Relaxed structures from a DFT study of Cu on Ga's site at the threading mixed (a+c) dislocation in GaN (P63mc)

They can include metastable forms and reference structures, such as a clean host or a free molecule. Learned potentials proposed many of the starting structures, and made any amorphous part.

The defect in the dipole's cell (CuGa335N336, net moment 2 μB), relaxed in r2SCAN:
672
Lattice="19.2073 -19.3712 2.4399 18.9034 19.3712 -3.2153 0 0 10.3674" pbc="T T T"
N 16.954 11.994 -1.867
N 20.169 11.977 -1.761
N 23.33 11.987 -1.812
N 15.48 14.843 -1.812
N 21.679 9.172 -1.726
N 18.729 14.767 -1.662
Ga 13.677 10.167 -1.551
N 21.921 14.762 -1.645
Ga 28.037 7.449 -1.512
Ga 15.294 7.29 -1.377
Ga 26.441 10.162 -1.386
N 20.63 17.535 -1.436
N 17.454 17.57 -1.445
Ga 16.89 10.118 -1.274
Ga 15.339 12.948 -1.318
Ga 24.906 7.425 -1.203
Ga 23.281 10.146 -1.202
Ga 24.932 12.911 -1.202
Ga 26.617 4.718 -1.123
Ga 18.544 7.347 -1.129
Ga 21.747 7.368 -1.064
Ga 20.105 10.123 -1.146
Ga 18.575 12.896 -1.132
Ga 21.773 12.904 -1.102
Ga 17.156 15.697 -1.002
Ga 20.332 4.606 -0.898
Ga 23.511 4.644 -0.926
Ga 20.36 15.671 -0.943
Ga 28.591 2.091 -0.789
Ga 25.461 1.912 -0.685
Ga 19.085 18.451 -0.716
Ga 35.337 0.975 -0.631
Ga 32.204 1.266 -0.616
Ga 19.143 1.819 -0.613
Ga 22.304 1.864 -0.62
Ga 30.314 -0.507 -0.484
N 32.565 4.783 -0.377
Ga 21.062 -0.929 -0.286
Ga 24.223 -0.89 -0.313
Ga 27.363 -0.809 -0.328
N 7.079 4.641 -0.281
Ga 12.851 0.536 -0.125
Ga 34.168 3.786 -0.118
N 10.352 4.576 -0.113
N 8.861 7.397 -0.062
Ga 26.216 -3.632 0.029
Ga 9.883 0.84 0.029
Ga 3.568 0.919 0.047
Ga 6.732 0.912 0.035
N 31.309 -4.39 0.12
N 10.523 10.209 0.1
Ga 29.49 -3.551 0.246
N 12.118 7.326 0.221
Ga 16.793 -3.802 0.319
Ga 5.444 3.695 0.261
Ga 8.653 3.664 0.33
N 29.552 4.798 0.266
Ga 28.024 -6.376 0.362
N 13.713 4.41 0.404
N 27.977 7.47 0.428
N 13.721 10.181 0.423
Ga 7.21 6.469 0.454
Ga 11.925 3.575 0.557
Ga 10.428 6.414 0.64
N 15.327 7.283 0.596
N 26.402 10.183 0.558
N 15.374 12.969 0.65
Ga 31.274 -6.287 0.726
N 12.201 -4.773 0.721
Ga 31.187 4.079 0.712
N 24.887 7.415 0.742
N 16.914 10.123 0.692
N 24.893 12.947 0.745
Ga 15.397 -6.589 0.832
N 26.592 4.69 0.818
N 18.564 7.329 0.834
N 20.105 10.138 0.813
N 23.273 10.166 0.754
N 18.57 12.918 0.828
N 21.745 12.932 0.85
N 10.639 -7.437 0.876
N 17.13 4.503 0.937
Ga 29.603 6.605 0.881
N 21.757 7.361 0.888
Ga 12.081 9.207 0.868
N 33.483 -1.654 0.998
N 23.523 4.621 1.025
Ga 13.671 6.289 1.02
N 17.133 15.727 0.958
N 20.323 15.705 1.013
N 20.362 4.578 1.063
Ga 28.013 9.275 1.052
Ga 13.694 12.057 1.073
N 7.546 -7.388 1.221
Ga 13.844 -4.066 1.183
Ga 33.13 -3.534 1.245
N 28.647 2.009 1.161
Ga 15.275 9.175 1.192
N 19.042 18.493 1.238
Ga 12.273 -6.586 1.329
N 9.223 -4.667 1.258
N 35.357 1.029 1.328
N 32.236 1.343 1.323
N 19.171 1.777 1.346
N 22.336 1.832 1.337
N 25.498 1.873 1.274
Ga 26.498 6.534 1.312
Ga 24.875 9.25 1.325
Ga 16.933 11.981 1.35
N 30.295 -0.528 1.441
N 16.015 1.632 1.359
Ga 28.192 3.837 1.409
Ga 16.951 6.399 1.413
Ga 18.507 9.199 1.41
Ga 21.711 9.222 1.439
Ga 23.336 11.996 1.417
Ga 15.45 14.799 1.399
Ga 10.687 -9.241 1.492
N 6.156 -4.608 1.484
Ga 23.369 6.478 1.531
Ga 20.156 11.978 1.462
N 11.202 -1.987 1.56
N 24.248 -0.926 1.642
N 27.378 -0.854 1.622
Ga 15.614 3.503 1.599
Ga 20.188 6.448 1.567
Ga 18.703 14.744 1.559
Ga 21.902 14.747 1.584
N 8.057 -1.851 1.677
N 14.766 -1.368 1.707
N 17.907 -1.062 1.729
N 21.086 -0.968 1.671
Ga 35.143 -0.856 1.74
Ga 25.137 3.732 1.69
Ga 9.159 -6.506 1.77
Ga 10.828 -3.825 1.843
N 4.895 -1.832 1.753
N 12.835 0.566 1.805
Ga 18.812 3.649 1.757
Ga 21.998 3.696 1.782
N 34.142 3.868 1.816
Ga 17.43 17.534 1.779
Ga 20.602 17.513 1.791
Ga 32.114 -0.579 1.884
N 19.877 -3.753 2.025
N 23.037 -3.713 1.951
N 26.245 -3.674 1.991
N 3.594 0.943 2.002
N 6.757 0.939 1.99
N 9.897 0.881 1.98
Ga 27.158 1.034 1.994
Ga 30.358 1.476 2.029
N 23.069 -14.724 2.122
Ga 7.763 -3.71 2.125
Ga 17.674 0.825 2.112
Ga 20.81 0.908 2.088
Ga 23.973 0.949 2.055
Ga 33.849 2.014 2.126
N 19.9 -14.72 2.191
N 21.625 -6.488 2.192
N 24.819 -6.459 2.175
Ga 4.629 -3.692 2.244
N 29.514 -3.559 2.193
N 5.469 3.72 2.219
N 21.63 -11.98 2.271
N 24.828 -11.968 2.253
N 23.27 -9.225 2.263
N 26.488 -9.196 2.322
N 28.059 -6.397 2.327
N 16.772 -3.886 2.256
Ga 14.656 0.573 2.253
N 8.685 3.699 2.293
N 16.782 -14.655 2.384
N 18.474 -11.968 2.432
N 20.094 -9.247 2.361
N 18.474 -6.54 2.374
Ga 19.559 -1.887 2.445
Ga 22.722 -1.841 2.391
Ga 25.886 -1.791 2.386
Ga 29.053 -1.665 2.362
Ga 12.88 -1.404 2.405
Ga 9.706 -1.005 2.381
Ga 6.52 -0.931 2.445
N 7.233 6.489 2.414
Ga 19.607 -18.451 2.522
Ga 16.394 -2.039 2.536
Ga 3.347 -0.924 2.483
N 11.959 3.595 2.516
N 31.064 3.759 2.527
N 16.936 -9.257 2.619
N 10.464 6.431 2.607
Ga 21.475 -15.684 2.723
N 31.341 -6.291 2.705
Ga 21.495 -4.623 2.694
Ga 24.673 -4.583 2.672
Ga 11.564 1.698 2.714
Ga 2.045 1.847 2.73
Ga 8.385 1.817 2.722
Ga 5.212 1.85 2.708
Ga 18.337 -15.676 2.837
N 15.333 -11.936 2.752
Ga 23.24 -7.371 2.847
N 15.339 -6.562 2.77
Ga 27.931 -4.494 2.8
N 29.542 6.539 2.819
N 12.118 9.199 2.841
Ga 20.062 -12.919 2.941
Ga 23.223 -12.907 2.853
Ga 21.698 -10.153 2.939
Ga 24.875 -10.125 2.913
Ga 26.445 -7.325 2.903
Ga 18.39 -4.685 2.861
Ga 7.099 4.614 2.941
Ga 32.67 4.684 2.87
Ga 28.085 -10.112 3.038
N 13.784 -9.241 3.009
Ga 20.09 -7.411 2.953
N 13.726 -3.783 3
N 13.735 6.298 2.998
N 27.967 9.244 2.993
N 13.718 12.068 3.047
Ga 18.552 -10.163 3.119
Ga 29.679 -7.271 3.141
Ga 10.359 4.532 3.1
Ga 16.938 -12.884 3.178
N 12.201 -11.895 3.198
Ga 16.968 -7.441 3.235
N 33.116 -3.531 3.199
Ga 8.851 7.381 3.154
N 15.309 9.173 3.165
N 12.212 -6.53 3.268
Ga 15.318 -4.723 3.328
N 28.093 3.744 3.348
N 26.443 6.489 3.257
N 24.853 9.232 3.268
Ga 10.49 10.196 3.312
N 16.956 11.995 3.317
Ga 15.412 -10.144 3.446
N 10.633 -9.208 3.434
Ga 31.359 -4.423 3.357
N 16.979 6.379 3.379
Ga 12.08 7.3 3.431
N 18.527 9.195 3.371
N 21.714 9.221 3.389
N 20.172 11.989 3.418
N 23.336 12.01 3.361
N 15.48 14.843 3.371
N 15.542 3.519 3.534
Ga 29.697 4.745 3.51
N 20.184 6.433 3.525
N 23.332 6.453 3.483
N 18.728 14.768 3.522
N 21.921 14.768 3.538
Ga 13.828 -12.802 3.594
N 25.067 3.681 3.637
Ga 13.759 4.42 3.644
Ga 13.679 10.167 3.634
Ga 13.838 -7.446 3.667
N 9.102 -6.464 3.713
N 35.108 -0.815 3.692
N 18.771 3.622 3.715
N 21.947 3.656 3.735
Ga 28.038 7.45 3.671
N 20.629 17.537 3.748
N 17.454 17.571 3.739
N 10.734 -3.741 3.779
N 32.083 -0.565 3.82
Ga 15.296 7.291 3.806
Ga 26.446 10.164 3.8
Ga 12.262 -10.108 3.865
Ga 16.898 10.119 3.912
Ga 15.34 12.948 3.866
Ga 12.348 -4.73 3.966
N 20.756 0.86 4.041
N 23.908 0.896 4.011
N 27.087 0.975 3.954
N 30.291 1.36 3.968
Ga 24.91 7.429 3.98
Ga 20.129 10.134 4.028
Ga 23.304 10.172 3.972
Ga 24.936 12.918 3.983
Ga 10.705 -7.417 4.12
N 7.699 -3.66 4.071
N 17.626 0.787 4.061
N 33.842 2.094 4.075
Ga 26.617 4.719 4.06
Ga 18.548 7.352 4.054
Ga 21.758 7.416 4.115
Ga 18.577 12.897 4.052
Ga 21.776 12.911 4.081
N 4.578 -3.652 4.196
Ga 33.464 -1.725 4.218
N 14.62 0.547 4.186
Ga 17.086 4.556 4.151
Ga 17.156 15.698 4.181
Ga 20.36 15.673 4.24
N 22.67 -1.892 4.346
N 25.836 -1.848 4.341
N 28.976 -1.756 4.317
N 12.827 -1.329 4.341
N 9.647 -0.953 4.341
Ga 20.338 4.618 4.285
Ga 23.509 4.652 4.256
N 19.509 -1.94 4.4
N 3.296 -0.882 4.438
N 6.463 -0.884 4.401
Ga 28.59 2.091 4.394
N 19.63 -18.421 4.478
Ga 7.571 -7.387 4.462
Ga 9.252 -4.692 4.502
N 16.393 -2.115 4.487
Ga 25.46 1.913 4.498
Ga 19.084 18.452 4.467
N 21.446 -4.664 4.646
N 24.645 -4.618 4.632
Ga 35.336 0.975 4.553
Ga 32.204 1.266 4.568
Ga 15.99 1.709 4.581
Ga 19.145 1.823 4.57
Ga 22.304 1.867 4.563
N 21.494 -15.66 4.676
Ga 6.15 -4.623 4.719
Ga 30.313 -0.507 4.7
N 11.502 1.781 4.672
N 1.997 1.888 4.684
N 5.168 1.891 4.663
N 8.346 1.865 4.679
N 18.342 -15.642 4.786
N 23.233 -12.891 4.807
N 23.221 -7.386 4.802
N 18.316 -4.741 4.806
N 27.922 -4.545 4.771
Ga 11.15 -2.074 4.793
N 32.565 4.783 4.807
N 20.056 -12.901 4.891
N 21.684 -10.151 4.89
N 24.882 -10.121 4.871
N 20.046 -7.43 4.9
N 26.449 -7.342 4.867
Ga 8.026 -1.884 4.903
Ga 14.738 -1.285 4.944
Ga 21.062 -0.928 4.897
Ga 24.223 -0.889 4.871
Ga 27.363 -0.808 4.856
N 7.079 4.641 4.903
N 28.11 -10.112 5.004
Ga 4.867 -1.854 4.98
Ga 17.887 -0.998 4.95
N 16.909 -12.861 5.119
N 18.518 -10.161 5.063
N 29.716 -7.288 5.114
Ga 12.852 0.536 5.059
Ga 34.168 3.786 5.066
N 10.353 4.575 5.071
N 8.862 7.397 5.122
Ga 18.094 -17.506 5.241
N 16.901 -7.471 5.178
Ga 23.013 -3.679 5.178
Ga 26.216 -3.632 5.213
Ga 9.882 0.839 5.212
Ga 3.568 0.919 5.231
Ga 6.732 0.911 5.219
N 15.203 -4.813 5.265
N 31.31 -4.391 5.304
Ga 19.864 -3.712 5.258
N 10.525 10.209 5.284
Ga 19.953 -14.756 5.425
Ga 23.105 -14.752 5.351
N 15.357 -10.16 5.387
Ga 21.625 -6.462 5.425
Ga 24.802 -6.431 5.402
Ga 29.49 -3.551 5.43
Ga 5.444 3.695 5.445
N 29.551 4.798 5.45
N 12.119 7.325 5.405
N 13.761 -12.844 5.534
Ga 21.661 -11.991 5.503
Ga 24.839 -11.977 5.478
Ga 23.277 -9.215 5.493
Ga 26.475 -9.19 5.544
Ga 28.024 -6.377 5.545
Ga 16.794 -3.801 5.502
Ga 8.653 3.663 5.513
Ga 16.857 -14.707 5.625
Ga 20.12 -9.239 5.597
N 13.765 -7.48 5.607
Ga 18.496 -6.511 5.615
N 13.714 4.409 5.589
Ga 7.21 6.469 5.638
N 27.977 7.47 5.611
N 13.726 10.181 5.607
Ga 18.526 -11.987 5.671
Ga 11.926 3.575 5.741
N 26.4 10.183 5.745
N 12.201 -10.137 5.805
Ga 10.428 6.414 5.824
N 15.329 7.283 5.78
N 15.379 12.967 5.834
Ga 16.984 -9.268 5.86
Ga 31.275 -6.287 5.91
N 12.202 -4.773 5.904
Ga 31.187 4.079 5.896
N 24.888 7.42 5.927
N 16.926 10.121 5.878
N 23.291 10.194 5.889
N 24.894 12.953 5.933
Ga 15.399 -11.973 5.993
Ga 15.397 -6.589 6.015
N 26.592 4.692 6.002
N 18.564 7.329 6.017
N 20.114 10.145 5.975
N 18.579 12.911 6.013
N 21.751 12.938 6.036
N 10.64 -7.437 6.06
N 17.131 4.504 6.121
Ga 29.603 6.605 6.064
N 21.754 7.372 6.07
Ga 12.083 9.207 6.051
N 17.136 15.723 6.142
N 33.482 -1.654 6.182
N 20.365 4.587 6.245
N 23.521 4.628 6.208
Ga 13.672 6.289 6.203
Ga 28.012 9.273 6.237
N 20.324 15.706 6.197
Ga 13.842 -9.27 6.252
N 28.647 2.009 6.345
Ga 13.696 12.057 6.256
Ga 12.27 -11.933 6.441
N 7.548 -7.386 6.406
N 9.224 -4.665 6.442
Ga 13.845 -4.066 6.366
Ga 33.129 -3.534 6.429
Ga 15.28 9.173 6.376
N 19.042 18.493 6.421
Ga 12.274 -6.585 6.512
N 35.357 1.029 6.512
N 32.236 1.343 6.507
N 16.015 1.632 6.543
N 19.173 1.781 6.529
N 22.337 1.835 6.52
N 25.497 1.876 6.457
Ga 26.499 6.536 6.497
Ga 24.857 9.253 6.508
Ga 16.938 11.979 6.534
N 30.295 -0.528 6.624
Ga 28.191 3.838 6.592
Ga 16.951 6.399 6.597
Ga 18.527 9.192 6.596
Ga 23.336 11.992 6.602
Ga 15.451 14.798 6.583
Ga 10.689 -9.24 6.676
N 6.159 -4.604 6.667
N 11.203 -1.986 6.744
Ga 23.372 6.489 6.719
Cu 21.757 9.26 6.683
Ga 20.174 11.977 6.652
Ga 18.707 14.744 6.744
N 24.248 -0.925 6.826
N 27.378 -0.853 6.805
Ga 15.613 3.504 6.782
Ga 20.186 6.462 6.754
Ga 21.905 14.751 6.769
N 4.895 -1.83 6.936
N 8.058 -1.849 6.86
N 14.766 -1.368 6.891
N 17.908 -1.06 6.912
N 21.087 -0.966 6.854
Ga 35.143 -0.856 6.924
Ga 18.813 3.653 6.94
Ga 25.137 3.735 6.873
Ga 9.161 -6.504 6.953
Ga 10.829 -3.824 7.027
N 12.835 0.567 6.988
Ga 21.998 3.701 6.965
N 34.142 3.868 7
Ga 17.431 17.533 6.963
Ga 20.602 17.513 6.975
N 23.037 -3.713 7.135
Ga 32.113 -0.579 7.067
N 18.045 -17.456 7.195
N 19.877 -3.752 7.209
N 26.245 -3.673 7.175
N 3.594 0.944 7.186
N 6.757 0.94 7.174
N 9.898 0.882 7.164
Ga 23.973 0.951 7.239
Ga 27.157 1.034 7.177
Ga 30.358 1.477 7.212
N 23.069 -14.724 7.306
Ga 7.765 -3.708 7.308
Ga 17.675 0.827 7.295
Ga 20.811 0.91 7.271
Ga 33.849 2.015 7.31
N 19.9 -14.72 7.374
N 24.828 -11.968 7.436
N 23.27 -9.225 7.447
N 21.625 -6.488 7.376
N 24.819 -6.459 7.359
N 16.773 -3.885 7.439
Ga 4.63 -3.69 7.427
N 29.515 -3.559 7.377
Ga 14.656 0.573 7.437
N 5.469 3.72 7.403
N 21.63 -11.98 7.454
N 20.094 -9.247 7.545
N 26.489 -9.196 7.506
N 28.06 -6.398 7.511
Ga 29.053 -1.664 7.546
N 8.685 3.699 7.476
N 16.782 -14.655 7.568
N 18.474 -11.968 7.616
N 18.474 -6.54 7.558
Ga 19.56 -1.886 7.629
Ga 22.722 -1.84 7.575
Ga 25.886 -1.79 7.57
Ga 12.881 -1.404 7.589
Ga 9.706 -1.004 7.565
Ga 6.521 -0.93 7.629
N 7.233 6.489 7.598
Ga 19.607 -18.451 7.705
Ga 16.395 -2.038 7.719
Ga 3.347 -0.923 7.667
N 11.959 3.595 7.699
N 31.064 3.759 7.711
N 16.936 -9.257 7.803
N 10.464 6.431 7.791
Ga 21.475 -15.684 7.906
N 15.333 -11.936 7.935
N 31.343 -6.291 7.888
Ga 21.495 -4.623 7.878
Ga 24.673 -4.583 7.856
Ga 11.564 1.698 7.897
Ga 2.045 1.847 7.914
Ga 8.385 1.817 7.906
Ga 5.212 1.85 7.891
Ga 18.337 -15.676 8.02
Ga 23.223 -12.907 8.036
Ga 23.24 -7.371 8.031
N 15.339 -6.562 7.954
Ga 18.391 -4.685 8.044
Ga 27.931 -4.494 7.984
N 29.541 6.539 8.003
N 12.117 9.199 8.024
Ga 20.062 -12.919 8.125
Ga 21.698 -10.153 8.123
Ga 24.876 -10.125 8.097
Ga 20.09 -7.41 8.137
Ga 26.445 -7.325 8.087
Ga 7.099 4.614 8.124
Ga 32.67 4.684 8.054
Ga 28.086 -10.112 8.221
N 13.784 -9.241 8.192
N 13.726 -3.783 8.184
N 13.734 6.298 8.182
N 27.964 9.243 8.178
N 13.717 12.068 8.23
Ga 18.552 -10.162 8.302
Ga 29.68 -7.271 8.324
Ga 10.359 4.532 8.284
Ga 8.85 7.381 8.338
N 15.305 9.172 8.347
Ga 16.938 -12.884 8.361
N 12.2 -11.895 8.382
Ga 16.968 -7.441 8.419
N 33.118 -3.532 8.383
N 26.442 6.488 8.441
N 12.212 -6.529 8.452
Ga 15.318 -4.723 8.512
Ga 31.361 -4.423 8.541
N 28.093 3.743 8.531
N 24.84 9.231 8.456
Ga 10.489 10.197 8.496
Ga 15.411 -10.143 8.63
N 10.631 -9.208 8.618
N 16.975 6.377 8.563
Ga 12.079 7.3 8.614
N 18.516 9.19 8.553
N 15.54 3.517 8.717
Ga 29.696 4.745 8.694
N 20.169 6.413 8.706
N 23.333 6.441 8.664
Ga 13.828 -12.802 8.778
N 25.068 3.677 8.819
Ga 13.757 4.419 8.827
Ga 13.838 -7.446 8.851
N 9.102 -6.464 8.896
N 35.109 -0.816 8.876
N 18.765 3.615 8.897
N 21.946 3.652 8.919
Ga 12.261 -10.107 9.049
N 10.734 -3.741 8.963
N 32.083 -0.565 9.003
N 27.088 0.974 9.138
Ga 12.348 -4.73 9.15
N 17.624 0.784 9.245
N 20.755 0.858 9.225
N 23.909 0.895 9.195
N 30.291 1.36 9.152
Ga 10.704 -7.417 9.304
N 7.7 -3.658 9.255
N 33.842 2.093 9.259
Ga 17.083 4.553 9.334
N 4.579 -3.649 9.379
Ga 33.465 -1.726 9.402
N 14.619 0.546 9.37
N 22.669 -1.893 9.529
N 25.836 -1.848 9.525
N 28.977 -1.756 9.5
N 12.827 -1.329 9.525
N 9.648 -0.953 9.524
Ga 7.57 -7.386 9.646
N 19.508 -1.941 9.584
N 3.296 -0.881 9.621
N 6.463 -0.883 9.585
N 19.63 -18.42 9.661
Ga 9.252 -4.692 9.685
N 16.392 -2.116 9.67
N 21.446 -4.664 9.83
N 24.645 -4.618 9.816
Ga 15.989 1.708 9.765
N 5.168 1.891 9.847
N 21.494 -15.66 9.86
Ga 6.151 -4.62 9.904
N 11.502 1.781 9.856
N 1.997 1.888 9.867
N 8.346 1.865 9.863
N 18.342 -15.642 9.97
N 23.233 -12.891 9.991
N 23.22 -7.386 9.986
N 18.315 -4.742 9.989
N 27.922 -4.545 9.954
Ga 11.15 -2.074 9.977
N 20.055 -12.901 10.075
N 21.684 -10.151 10.074
N 24.881 -10.121 10.055
N 20.046 -7.43 10.084
N 26.449 -7.341 10.051
Ga 8.027 -1.883 10.087
Ga 14.737 -1.286 10.128
Ga 17.886 -1 10.134
N 18.518 -10.161 10.247
N 28.109 -10.112 10.187
Ga 4.867 -1.852 10.164
N 16.909 -12.861 10.303
N 29.715 -7.287 10.298
Ga 18.094 -17.506 10.425
N 16.901 -7.471 10.361
N 15.202 -4.814 10.449
Ga 19.864 -3.713 10.441
Ga 23.013 -3.679 10.362
Ga 23.105 -14.751 10.535
Ga 19.953 -14.756 10.609
N 15.356 -10.16 10.571
Ga 21.625 -6.462 10.608
Ga 24.802 -6.431 10.585
N 13.761 -12.843 10.718
Ga 21.661 -11.991 10.687
Ga 24.839 -11.977 10.662
Ga 23.276 -9.215 10.676
Ga 26.475 -9.19 10.728
Ga 16.857 -14.707 10.809
Ga 20.12 -9.239 10.781
N 13.764 -7.48 10.791
Ga 18.496 -6.511 10.798
Ga 18.526 -11.987 10.855
N 12.2 -10.137 10.989
Ga 16.984 -9.268 11.044
Ga 15.399 -11.973 11.177
Ga 13.841 -9.271 11.436
Ga 12.269 -11.933 11.625
N 18.045 -17.457 12.378
